Ga2BP3 (Cc), Se substituting for P (site 2 of 3), 1 in 18; DFT (LDA); unit cell dimension a: 6.212 Å; unit-cell parameter b: 10.93 Å; c-axis lattice parameter: 6.130 Å; mean shortest interatomic distance from the doping site: 2.117 Å; volume change per atom: 0.687 %